DFT results

PET-OMat-S (machine-learned potential) predicts that monoclinic Ca5Cd (C2/m) has an energy of formation of -0.10 eV per atom.